SiOCH model surface of methylated a-SiO2 (2.8 Si-CH3/nm², 1.4 OH/nm²), reaction O-H* + Ru(EtCp)(dmpd) → O-Ru(EtCp)* + Hdmpd (Ru(EtCp)(dmpd) = (2,4-dimethylpentadienyl)(ethylcyclopentadienyl)ruthenium) at a full inhibitor layer of bis(dimethylamino)dimethylsilane (bound by SiMe2(NMe2)2 + H* → SiC4H12N* + C2H7N; 0.7 per nm²), simulation cell cross-section 1.45 nm² | r2SCAN+rVV10 (remark: one patch of a glass that a learned potential made; the slab may have a lower form) | Bader partial charge on the reacting O atom in the transition-state structure: -1.43 e | Bader partial charge on the reacting H atom in the transition-state structure: 0.47 e | Bader partial charge on the reacting Ru atom in the transition-state structure: 0.81 e | Bader partial charge on the reacting C atom in the transition-state structure: -0.17 e
amorphous TiO2 with 4.1 OH per nm², reaction [C2H3O2]* + Ru(tmm)(CO)3 → [C2H3O2]Ru(tmm)(CO)2* + CO (Ru(tmm)(CO)3 = tricarbonyl(trimethylenemethane)ruthenium) at a full inhibitor layer of acetic acid (bound by AcOH + OH* → C2H3O2* + H2O; 4.1 per nm²), less one molecule per cell,, 1.46 nm² cell | r2SCAN+rVV10 (remark: an unconfirmed saddle; one patch of a glass that a learned potential made) | Bader partial charge on the reacting O atom in the transition-state structure: -1.24 e | Bader partial charge on the reacting Ru atom in the transition-state structure: 0.89 e | Bader partial charge on the reacting C atom in the transition-state structure: 1.15 e
amorphous HfO2 with 6.7 OH per nm², reaction O-H* + MoCl5 → O-MoCl4* + HCl at a full inhibitor layer of 3-hexyne (bound by hexyne + H* → C6H11*; 2.5 per nm²), 1.19 nm² cell | r2SCAN+rVV10 (remark: an unconfirmed saddle; one patch of a glass that a learned potential made) | Bader partial charge on the reacting O atom in the transition-state structure: -1.13 e | Bader partial charge on the reacting H atom in the transition-state structure: 0.45 e | Bader partial charge on the reacting Mo atom in the transition-state structure: 1.99 e | Bader partial charge on the reacting Cl atom in the transition-state structure: -0.45 e